Simulation summary

compound; system; theory; remark; result
single interstitial La atom in a-GeO₂; charge +1, mean over cells; r2SCAN; "not checked against measurements; a learned potential made the glass; a lower path may be missing; charge or spin leaves the guest in some cells"; effective migration barrier over 10 Å, measured from the lowest site 3.17 eV
β-trisilicon tetranitride; Ir in an interstitial position, charge +2, spin 1/2, about Ci symmetry, nucleus: Si with 4 N at 1.72 to 1.81 Å, 3.45 Å from the atom with the most spin, mean of 2 alike; r2SCAN on HSE06 geometries; -; Voronoi spin population of the atom 0.000 electrons
reaction MoO2(acac)2* → MoO2(acac)* + acac* on Mo(111); acac: acetylacetonate; RPBE//rev-vdW-DF2; no saddle, as the path falls straight to the products; activation energy along the proposed path, from the adsorbed reactant 0.15 eV
insertion reaction SiH₂I₂ + GeH₂ → GeH₃SiHI₂ in the gas phase; -; transition-state theory with Eckart tunneling on ωB97M-V//ωB97X-D3(BJ); "this method missed its lab check on rates; part of the path wasn't followed, so the barrier may be higher; overstated, as the saddle lies below the reactants; may be far slower at low pressure"; "log10 k at 100 °C (high-pressure limit, k in cm³ molecule⁻¹ s⁻¹) -10.7; log10 k at 200 °C (high-pressure limit, k in cm³ molecule⁻¹ s⁻¹) -11.3; log10 k at 300 °C (high-pressure limit, k in cm³ molecule⁻¹ s⁻¹) -11.6; log10 k at 400 °C (high-pressure limit, k in cm³ molecule⁻¹ s⁻¹) -11.9"
amorphous oxide of In and Ga in the atomic ratio 1:1; "O atom (bonded to 1 In and 2 Ga; 3.41 Å from the defect) at interstitial H (charge +1; as a hydroxyl; nearest metals In at 2.5 Å, Ga at 2.7 Å, In at 2.7 Å, In at 2.8 Å and Ga at 2.9 Å)"; LAK on r2SCAN geometries; "such values missed their lab check; a learned potential made the glass"; ¹⁷O QCC (C_Q) 5.45 MHz
an O vacancy near the interface of amorphous Al2O3 on amorphous SiO2; 5.2 Å into the amorphous Al2O3 from interface 1, total charge 0, reaction: among the atoms of the O vacancy + H2, a step that breaks Al-O, Al-H, Al-H, Al-O, Al-H and Al-O and forms Al-O, Al-O, Al-O and Al-H; HSE06; "one path at one site in one model; not checked against measurements"; initial-state energy relative to the isolated neutral site and gas-phase H₂ -1.27 eV
ferroelectric orthorhombic hafnium dioxide; Al incorporated on the Hf sublattice complexed with Ti incorporated on the Hf sublattice, charge 0, spin 1/2, about C1 symmetry, nucleus: O with 1 Al at 1.88 Å, 1 Hf at 2.23 Å and 1 Ti at 2.70 Å, with the most spin; HSE06; "a lower, rearranged state exists; the electron may be partly the host's own"; atomic p spin population ρp (PAW sphere) 0.608 electrons
reaction Ru(Me-amd)2(CO)2* → Ru(Me-amd)2(CO)* + CO* on Al-terminated RuAl(100) precovered with 13.6 H per nm²; 1.61 nm² cell, Me-amd: N,N'-dimethylacetamidinate; harmonic transition-state theory on rev-vdW-DF2; "this method missed its lab check on clean surfaces' barriers; the barrier may be far too high, as the path may not begin at the reactant's lowest pose; the saddle is mainly another motion than the bond's breaking; may be too fast, as any rise to the separated fragments isn't counted"; "log10 of the rate constant of the forward reaction in s⁻¹ at 200 °C -2.7; log10 of the rate constant of the forward reaction in s⁻¹ at 300 °C 0.0; log10 of the rate constant of the forward reaction in s⁻¹ at 400 °C 1.9; log10 of the probability of reaction per impinging gas molecule at 300 °C, provided the layer does not block it 0.0"